{"compound": "Pt2Sn3", "space_group": "P63/mmc", "method": "r²SCAN", "formation energy [eV/atom]": -0.51}
{"compound": "CaMg3O4", "space_group": "Cmmm", "method": "HSE06", "electronic part of the relative permittivity (ε_el)": 3.16, "real part of the refractive index": 1.78, "birefringence": 0.001, "electronic zero-frequency reflectivity R(0)": 0.079, "electronic part of the polarisability (α_el) [Å³ per formula unit]": 8.37}
{"compound": "CaAu2F8", "space_group": "I422", "system": "electrons", "method": "r²SCAN + spin-orbit coupling", "maximum S²σ/τ at room temperature [×10¹⁰ W/(m K² s)]": 16, "maximum S²σ/τ at 600 K [×10¹⁰ W/(m K² s)]": 26, "maximum S²σ/τ at 900 K [×10¹⁰ W/(m K² s)]": 26}
{"compound": "Al3O3N", "space_group": "Pnma", "method": "r²SCAN", "vibrational free energy at 50 K [meV/atom]": 93, "vibrational free energy at 100 K [meV/atom]": 93, "vibrational free energy at 200 K [meV/atom]": 90, "vibrational free energy at 298 K [meV/atom]": 82, "vibrational free energy at 600 K [meV/atom]": 27, "vibrational free energy at 1000 K [meV/atom]": -98}
{"compound": "trigonal Te", "space_group": "P3121", "method": "r²SCAN+rVV10", "vibrational free energy at 50 K [meV/atom]": 14, "vibrational free energy at 100 K [meV/atom]": 5, "vibrational free energy at 200 K [meV/atom]": -28, "vibrational free energy at 298 K [meV/atom]": -73, "vibrational free energy at 600 K [meV/atom]": -257, "vibrational free energy at 1000 K [meV/atom]": -561}
{"compound": "α-Mg3N2", "system": "holes", "method": "HSE06 + spin-orbit coupling", "S (300 K, doping 1e+18 cm⁻³) [uV/K]": 782, "S (300 K, doping 1e+19 cm⁻³) [uV/K]": 584, "S (300 K, doping 1e+20 cm⁻³) [uV/K]": 385, "S (300 K, doping 1e+21 cm⁻³) [uV/K]": 184}
{"compound": "BiCuO3", "space_group": "Pnma", "method": "r²SCAN", "calculated band-gap energy [eV]": 0.81}
{"compound": "Li2C5O5·2H2O", "space_group": "C2/c", "method": "r²SCAN+rVV10", "remark": "without LO-TO splitting", "highest phonon wavenumber at q = 0 (without LO–TO splitting) [cm^-1]": 3554}